DFT results

According to rev-vdW-DF2, the reaction RuF5* → RuF4* + F* on Ru(0001) precovered with 7.9 NH per nm² (1.02 nm² cell) (remark: the layer rearranges into a higher form than its reference, and a lower one may exist) has a stretched Ru-F bond length in the TS geometry (bond breaking) of 2.70 Å, an imaginary frequency of the transition state (magnitude, rigid slab) of 114 cm^-1, a net adsorbate charge at the transition state from Bader analysis of -1.79 e and a ZPE correction to E_a,fwd of -0.04 eV.